Formula, Space group, Case, Functional, Remark, Substitution energy [eV]
orthorhombic WTaN2, "Pmm2, #25", "O incorporated on the N sublattice (O(N)) (next to 6 Ta), substitution level 1/12", PBE, -, -0.04
cubic TiSrO3, -, "N incorporated on the O sublattice (N(O)), substitution level 1/24", PBEsol, -, 5.35
A15 Mo3Si, -, "As incorporated on the Si sublattice (As(Si)), substitution level 1/8", PBEsol, doubtful: it includes the strain energy of another functional's geometry, 1.13
rhombohedral GaBSb2, "R3m, #160", "Se incorporated on the Sb sublattice (Se(Sb)) (next to 3 B and 1 Ga), substitution level 1/14", PET-OMat-S (machine-learned potential), -, 0.56
PbFCl-type ZrOS, -, "As incorporated on the S sublattice (As(S)), substitution level 1/8", PBE, -, 2.54
trigonal TiSi2C3, "P3m1, #156", "Hf incorporated on the Ti sublattice (Hf(Ti)) (site 1 of 2), substitution level 1/8", PET-OMat-S (machine-learned potential), -, 0.32
tetragonal CoLi6Cl8, "I4/mmm, #139", "Ni incorporated on the Li sublattice (Ni(Li)), substitution level 1/12", PET-OMat-S (machine-learned potential), -, 3.51
tetragonal Al2GaIn3Sb6, "P-4m2, #115", "Sn incorporated on the In sublattice (Sn(In)) (site 1 of 2), substitution level 1/6", PBE, doubtful, 0.64
trigonal Ge3Si5, "P3m1, #156", "Sb incorporated on the Si sublattice (Sb(Si)) (site 3 of 5), substitution level 1/20", PET-OMat-S (machine-learned potential), -, 0.75
alpha-InCuSe2, -, "Sn incorporated on the In sublattice (Sn(In)), substitution level 1/8", r2SCAN+rVV10, -, 1.28
orthorhombic GaInAsSb, "Pmm2, #25", "Zn incorporated on the Ga sublattice (Zn(Ga)), substitution level 1/8", MACE-MPA-0 (machine-learned potential), -, 0.08
monoclinic Ni2CoFeB4, "Pm, #6", "Mn incorporated on the Fe sublattice (Mn(Fe)), substitution level 1/4", RPBE, doubtful: it includes the strain energy of another functional's geometry, -0.15
hexagonal AgMo2KC2, "P-6m2, #187", "In incorporated on the Ag sublattice (In(Ag)), substitution level 1/4", MACE-MPA-0 (machine-learned potential), -, -0.63
orthorhombic NbTaNaKO6, "Pmmm, #47", "Ti incorporated on the Nb sublattice (Ti(Nb)), substitution level 1/4", PBEsol, -, 1.39
monoclinic Nb4TaHfN6, "Pm, #6", "C incorporated on the N sublattice (C(N)) (next to 1 Hf, 3 Nb and 2 Ta), substitution level 1/12", MACE-MPA-0 (machine-learned potential), -, 1.54
orthorhombic TiHfO4, "P21212, #18", "Zr incorporated on the Hf sublattice (Zr(Hf)), substitution level 1/4", MACE-MPA-0 (machine-learned potential), -, 0.70
monoclinic AlY2Si2, "C2/m, #12", "Zn incorporated on the Si sublattice (Zn(Si)), substitution level 1/14", r2SCAN+SOC, doubtful: it includes the strain energy of another functional's geometry, 0.99
Sn2Ge3Si3, P3m1, "Mn substituting for Si (site 3 of 3), 1 in 12", PBE, doubtful: it includes the strain energy of another functional's geometry, 1.26
rhombohedral AlGa4As5, "R3m, #160", "In incorporated on the Ga sublattice (In(Ga)) (site 1 of 4), substitution level 1/12", PET-OMat-S (machine-learned potential), -, 0.32
Sn3SiGe4, P-43m, "B substituting for Sn, 1 in 12", PBE, -, 1.12
monoclinic Al2Ga2NP3, "C2, #5", "Si incorporated on the N sublattice (Si(N)), substitution level 1/4", PBE, -, 2.74
tetragonal scheelite VBiO4, "I41/a, #88", "Mg incorporated on the Bi sublattice (Mg(Bi)), substitution level 1/4", PBE, doubtful: it includes the strain energy of another functional's geometry, -0.80
cubic LaB6, "Pm-3m, #221", "N incorporated on the B sublattice (N(B)), substitution level 1/24", PBE+D4, doubtful: it includes the strain energy of another functional's geometry, 2.56
trigonal Si2CGe, "P3m1, #156", "N incorporated on the C sublattice (N(C)) (site 1 of 2), substitution level 1/8", LAK, doubtful: it includes the strain energy of another functional's geometry, 0.36